Calculated properties

Hg$_3$GeF$_6$ (Cmmm, #65) by rev-vdW-DF2 => formation energy -1.7 eV per atom
SrNiCd$_2$ intermetallic (Cmcm, #63) by DFT-r2SCAN => density 6.74 g/cm³, energy above competing phases 94 meV/atom, cohesive energy 2.34 eV/atom, states at Fermi level 0.55 per eV per atom